First-principles data

r²SCAN ΔSCF on r²SCAN+rVV10 geometries gives a surface Si atom (bonded to 3 Si, and to O of the adsorbate; 2.8 Å below the adsorbate-free surface's top heavy atom) beside reacted H2O2 (split into H2O (with no bond to the surface) and O (on Si)) on Si(111):Cl with a single Cl on every topmost Si atom (surface concentration Γ = 0.87 nm⁻²) (remark: other products may be lower) a core-level Si 2p3/2 binding energy (from the vacuum level of the adsorbate-free surface, calibrated to one measured line) of 105.53 eV, a core-level Si 2p3/2 binding-energy shift (relative to the substrate's own line) of 0.46 eV, an initial-state part of the Si 2p3/2 shift (relative to the substrate's own line) of 0.08 eV and a final-state (screening) part of the Si 2p3/2 shift (relative to the substrate's own line) of 0.38 eV.
r²SCAN predicts that Pd grain-boundary diffusion in the (10-12)[1-210] symmetric tilt GB of HCP Ru (remark: this method missed its lab check) has an energy of the substitutional Pd above the most stable state of Pd there of 0.00 eV and an energy of the pair of substitutional Pd and a vacancy on Ru sites above the most stable state of Pd there of 1.20 eV.
rev-vdW-DF2 gives C6H6-precovered Mo(110) (1.7 C6H6 per nm²) with adsorbed C2H5 (cell cross-section 1.75 nm^2) a shortest bond from adsorbate C to surface Mo of 2.27 Å, a shortest bond from adsorbate H to surface Mo of 2.08 Å, a longest C-H bond length within the adsorbate of 1.16 Å and a C-C bond length within the adsorbate of 1.52 Å.
r²SCAN+rVV10 predicts that the band of the bend of OH bonded to Ga and In (the higher in wavenumber of 2 such; one mode per cell) at the reacting site after the step O-H* + HfCl4 → O-HfCl3* + HCl on amorphous InGaZnO4 surface carrying 6.9 × 10¹⁴ OH/cm² (supercell cross-section 1.2 nm²) (remark: not checked against measurements; one small patch, and a learned potential made the glass; the product may have lower forms) has an infrared intensity (per cell, field normal to the surface) of 6.7 km/mol.
HSE predicts that O vacancy with added H near the amorphous HfO2/amorphous SiO2 interface (in the amorphous SiO2, 0.8 Å away from interface 1) (remark: one site in one model; includes a wider rearrangement of the stack; not checked against measurements) has a binding energy (positive if bound) relative to a free H atom (charge -1 before and after) of 4.32 eV.
PBEsol ΔSCF on r²SCAN+rVV10 geometries predicts that a C atom (in a molecule with no bond to the surface; bonded to 3 H and C; one of 2 alike) of intact adsorbed SiHMe(OEt)2 on α-cristobalite SiO2(101) with 4.9 single silanols per nm² (coverage 0.61 per nm²) (remark: not checked against measurements) has a core-level C 1s binding-energy shift (relative to C bonded to 3 H and C in gaseous SiHMe(OEt)2) of -0.13 eV.
HSE06-D3(BJ)//r²SCAN+rVV10 predicts that the reaction Al* + 3 F* + 2 iPrOH(g) → Al vacancy + AlF(OiPr)2(g) + 2 HF(g) at a top Al atom (originally bonded to 6 F) on α-AlF3(01-12) at its sixfold site (1.92 nm² cell) (remark: r2SCAN+rVV10 missed its lab check on which materials etch) has an overall reaction energy per atom removed of 6.19 eV.
r²SCAN gives the (F_i–H_i) defect complex in wurtzite GaN (P6_3mc, No. 186) (spin state with total moment 1 μB for defect charge +1 and 0 μB for defect charge 0, metastable form of the defect at charge 0) (remark: the same atoms are lower as another defect; one charge would lose its carrier to a band; such barriers missed their lab check, and real ones can be far lower) a classical capture barrier from the configuration-coordinate curves (electron capture at charge +1) of 0.17 eV.
r²SCAN molecular dynamics predicts that the recoil ejection of AlF from the surface of fluorinated α-Al2O3(0001), with 15.3 bridging F per nm², then modified (O replaced by 2 F: 2.9 per nm²) (6.767 eV recoil of AlF as a whole along the outward surface normal, 5 Al-F bonds to the surface, Al 1.35 Å below the highest atom, 1.37 nm² cell, 0 K, single trajectory, departing fragment = kicked atoms plus any ligands still attached, minus any atoms that broke away) (remark: may be off, as the trajectory didn't conserve energy well) has a force pulling the departing fragment back (at 164.28 fs) of 2.13 eV/Å and a force pulling the departing fragment back (at 221.28 fs) of 0.23 eV/Å.
r²SCAN+rVV10 predicts that the band of the bend of OH bonded to two Hf (mixed with the rock of CH3 bonded to Si; the lower in wavenumber of 2 such; 2 modes per cell) at the reacting site after the step O-H* + SiMe3(NMe2) → O-SiMe3* + HNMe2 on amorphous HfO2 surface carrying 6.7 × 10¹⁴ OH/cm² (supercell cross-section 1.2 nm²) (remark: such values missed their lab check in r2SCAN+rVV10; one small patch, and a learned potential made the glass; the product may have lower forms) has a harmonic wavenumber of the band's lowest mode of 753 cm-1, a harmonic wavenumber of the band's highest mode of 779 cm-1, a harmonic wavenumber (as seen by a field normal to the surface) of 761 cm-1 and a harmonic wavenumber (as seen by a field parallel to the surface) of 771 cm-1.
GGA-PBEsol gives Au at the coincidence boundary between Mo (001) and TiN (001) (area per solute 0.79 nm², supercell with 8:9 surface cells, rotation angle 45°, in-plane strains in TiN of -0.7% and -0.7%) (remark: the same calculation in r2SCAN missed its lab check; an idealized interface, with no sites tried inside the TiN) a Rice-Wang change in the work of separation per solute atom (negative if embrittling) (solute on the Mo fracture surface) of 0.32 eV.
HSE predicts that the (Cl_O–Ge_Zr) defect complex in monoclinic ZrO2 (P2_1/c, No. 14) (most stable configuration of each charge state) (remark: not checked against measurements) has a relaxation volume (charge +1, Fermi level at the valence band top) of 6.9 Å³, a relaxation volume (charge +1, Fermi level at the conduction band bottom) of 6.3 Å³, a slope of the formation energy with tensile biaxial strain in the (001) plane (charge +1, Fermi level at the valence band top) of 61 meV/% and a slope of the formation energy with tensile strain under uniaxial stress along [100] (charge +1, Fermi level at the valence band top) of 11 meV/%.